DFT results

* W2MoO9 (space group P-3m1, no. 164), uniaxial strain ε = +1.5% along [0001]: PBEsol elastic strain energy 1.667 meV/atom, uniaxial stress σ (positive in tension) 2.843 GPa
* La2O3 (space group P6/mmm, no. 191), +1% isotropic strain within the (0001) plane: MACE-MPA-0 (machine-learned potential) elastic strain energy 2.368 meV/atom, ⟨σ_∥⟩ (tension positive) 1.639 GPa
* Zr3HfO8 (space group P-4m2, no. 115), +0.75% isotropic strain within the (001) plane: PBE elastic strain energy 2.156 meV/atom, ⟨σ_∥⟩ (tension positive) 3.997 GPa
* WMoS4, sheet, uniaxially strained in-plane by +3%, normal to a shortest lattice vector, remaining dimensions unchanged: vdW-DF elastic strain energy 10.25 meV/atom, uniaxial membrane stress (negative in compression) 3.486 N/m
* MnNiF4 (space group Cmmm), +2% biaxial strain in the (001) plane: PBE+U (remark: doubtful: it includes the strain energy of another functional's geometry) elastic strain energy -7.692 meV/atom
* Heusler LiAg2In, uniaxial [111] strain of +2%, laterally clamped: CHGNet 0.3.0 (machine-learned potential) elastic strain energy 1.212 meV/atom, uniaxial stress σ (positive in tension) 1.065 GPa
* Cu, -3% isotropic strain within the (110) plane: PET-OMAD-S (machine-learned potential) elastic strain energy 16.59 meV/atom, ⟨σ_∥⟩ (tension positive) -7.873 GPa
* SiO2 (space group P212121, no. 19), (100)-plane biaxial strain: +1.5%, cell clamped out of plane: PBE elastic strain energy 1.162 meV/atom, ⟨σ_∥⟩ (tension positive) 0.884 GPa
* LiHg3 (space group P63/mmc, no. 194), +3.6% isotropic strain within the (0001) plane: PET-OMat-S (machine-learned potential) elastic strain energy 4.130 meV/atom, ⟨σ_∥⟩ (tension positive) 0.635 GPa
* Sn3Si (space group P-4m2, no. 115), uniaxial strain ε = +0.8% along [110]: GFN1-xTB (tight binding) elastic strain energy 0.251 meV/atom, uniaxial stress σ (positive in tension) 0.334 GPa
* Sn2Ge3S2Te3 (space group Cm, no. 8), uniaxial strain ε = -2.4% along [010]: r2SCAN elastic strain energy 2.794 meV/atom, uniaxial stress σ (positive in tension) -1.319 GPa
* CuAu-type CuInSe2, -1% isotropic strain within the (001) plane: PET-OMat-S (machine-learned potential) elastic strain energy 0.972 meV/atom, ⟨σ_∥⟩ (tension positive) -0.613 GPa
* InBi (space group Pmmn, no. 59), -1% isotropic strain within the (001) plane: r2SCAN+D4 (remark: doubtful: it includes the strain energy of another functional's geometry) elastic strain energy 3.592 meV/atom
* Ta2NbV3N6 (space group P-6, no. 174), +1% isotropic strain within the (0001) plane: PBEsol elastic strain energy 4.187 meV/atom, ⟨σ_∥⟩ (tension positive) 6.692 GPa
* rocksalt PbSe (space group Fm-3m, no. 225), uniaxial [111] strain of -3%, laterally clamped: PET-OMAD-S (machine-learned potential) elastic strain energy 4.959 meV/atom, uniaxial stress σ (positive in tension) -1.880 GPa
* GaAl2N3 (space group P3m1), +3% biaxial strain in the (0001) plane, other dimensions held: CHGNet 0.3.0 (machine-learned potential) elastic strain energy 24.15 meV/atom, ⟨σ_∥⟩ (tension positive) 11.25 GPa